Computed values

When a (110) slab of AgCu$_2$ in #139 (7.7 Å film) is calculated with vdW-DF-C09, the electronic DOS in a window of about ±0.2 eV centered on the Fermi energy is 0.315 states/eV per atom.
We ran r2SCAN on the (110) surface of HfPdCu in I4mm (9.5 Å film) and found that its electronic DOS in a window of about ±0.2 eV centered on the Fermi energy is 0.454 states/eV per atom.
We ran PBEsol on a (110) slab of Hf$_5$NbRh$_4$ in #123 (4.7 Å film) and found that its electronic DOS in a window of about ±0.2 eV centered on the Fermi energy is 0.850 states/eV per atom.
We ran HSE06 on a (100) slab of Ni$_4$Zn in #87 (8.3 Å film) and found that its electronic DOS in a window of about ±0.2 eV centered on the Fermi energy is 0.182 states/eV per atom, its spin polarization around the Fermi energy is -6.73 % and its maximum spin magnetic moment on a single atom is 1.033 Bohr magnetons.
When a (110) slab of ordered Hf$_{0.5}$Zr$_{0.5}$Ga in #109 (5.4 Å film) is calculated with r2SCAN, the electronic DOS in a window of about ±0.2 eV centered on the Fermi energy is 0.780 states/eV per atom.
When a (100) film of MgPtIn (about 14 Å thick, with Ga for the outermost In) is calculated with PBEsol, the electronic DOS in a window of about ±0.2 eV centered on the Fermi energy is 0.254 states/eV per atom.
When a sheet of TaSn2S4Se2 in C2/m (1 layer) is calculated with mBEEF, the electronic DOS in a window of about ±0.2 eV centered on the Fermi energy is 0.191 states/eV per atom.
When a (10-10) slab of Ti$_3$W$_3$Al$_2$ in #155 (10.2 Å film) is calculated with r²SCAN+SOC, the electronic DOS in a window of about ±0.2 eV centered on the Fermi energy is 0.921 states/eV per atom.
When a (11-20) slab of Hf$_4$C$_2$SbAs in #187 (6.7 Å film) is calculated with PBEsol, the electronic DOS in a window of about ±0.2 eV centered on the Fermi energy is 0.469 states/eV per atom.
When a (11-20) slab of vanadium monoxide (about 9 Å thick, with S for the outermost O) is calculated with PBEsol, the electronic DOS in a window of about ±0.2 eV centered on the Fermi energy is 0.731 states/eV per atom.
We ran r²SCAN+SOC on a (111) slab of RhIn$_2$ in #225 (7.2 Å film) and found that its electronic DOS in a window of about ±0.2 eV centered on the Fermi energy is 0.614 states/eV per atom.
We ran r²SCAN+SOC on a (110) slab of ordered W$_{0.1}$Mo$_{0.9}$ in #123 (6.6 Å film) (remark: doubtful) and found that its electronic DOS in a window of about ±0.2 eV centered on the Fermi energy is 0.757 states/eV per atom.
When a 2D sheet of TaSnSe$_4$ in #12 (1 layer) is calculated with vdW-DF-C09, the electronic DOS in a window of about ±0.2 eV centered on the Fermi energy is 0.443 states/eV per atom.
We ran HSE06 on Ti$_2$RhN in #166 and found that its electronic DOS in a window of about ±0.2 eV centered on the Fermi energy is 0.602 states/eV per atom and its ⟨v$_F$⟩ is 3.930 10⁵ m/s.
When TiZrTaSe$_6$ in #146 is calculated with LDA, the electronic DOS in a window of about ±0.2 eV centered on the Fermi energy is 0.435 states/eV per atom.
We ran HSE03 on a (100) slab of YPt$_2$Cu in #139 (6.1 Å film) (remark: doubtful) and found that its electronic DOS in a window of about ±0.2 eV centered on the Fermi energy is 0.374 states/eV per atom.
When a (100) slab of ScCoC$_2$ in #129 (15.0 Å film) is calculated with HISS, the electronic DOS in a window of about ±0.2 eV centered on the Fermi energy is 0.113 states/eV per atom.
We ran HSEsol on a (110) slab of RuPt in #129 (5.7 Å film) (remark: doubtful) and found that its electronic DOS in a window of about ±0.2 eV centered on the Fermi energy is 0.706 states/eV per atom.
When the (100) surface of VSiSb in P4/nmm (5.3 Å film) is calculated with MVS (remark: doubtful), the electronic DOS in a window of about ±0.2 eV centered on the Fermi energy is 0.399 states/eV per atom.
We ran PBEsol on the (010) surface of TaFeGe in Pnma (3.8 Å film) and found that its electronic DOS in a window of about ±0.2 eV centered on the Fermi energy is 0.808 states/eV per atom, its spin polarization around the Fermi energy is -48.89 % and its maximum spin magnetic moment on a single atom is 1.144 Bohr magnetons.
We ran r2SCAN on a (100) slab of La$_2$PtPd$_2$ in #71 (12.4 Å film) (remark: doubtful) and found that its electronic DOS in a window of about ±0.2 eV centered on the Fermi energy is 0.535 states/eV per atom.
When a (100) slab of BaAu in #62 (8.3 Å film) is calculated with rMS-RPBEl, the electronic DOS in a window of about ±0.2 eV centered on the Fermi energy is 0.755 states/eV per atom.
When a (100) slab of SrCuZn$_2$Ga in #44 (8.5 Å film) is calculated with vdW-DF3-opt1, the electronic DOS in a window of about ±0.2 eV centered on the Fermi energy is 0.572 states/eV per atom.
When a (111) slab of palladium silicide in #225 (13.1 Å film) is calculated with PBEsol, the electronic DOS in a window of about ±0.2 eV centered on the Fermi energy is 0.431 states/eV per atom.